Calculated properties

GeSbSe3 [R-3]
functional: HSE06+D3
V/N: 25.3 Å3/atom

NaBeN [R3m, No. 160]
functional: vdW-DF3-opt2
V/N: 10.7 Å3/atom

Sr3Zn3Sb4 [I-43d]
functional: DFT (r2SCAN)
V/N: 26.8 Å3/atom

Fe7Ge3S13 [Cc, No. 9]
functional: DFT (r2SCAN)
V/N: 22.4 Å3/atom

CsCaWReO8 [P3m1, No. 156]
functional: DFT (r2SCAN)
V/N: 21.7 Å3/atom

TiSiTe [P4/nmm]
functional: optB86b-vdW
V/N: 19.6 Å3/atom

MgAu2O4 [I41, No. 80]
functional: DFT (r2SCAN)
V/N: 11.9 Å3/atom

Sr4Ga10Ge13 [I-43m, No. 217]
functional: DFT (r2SCAN)
V/N: 22.4 Å3/atom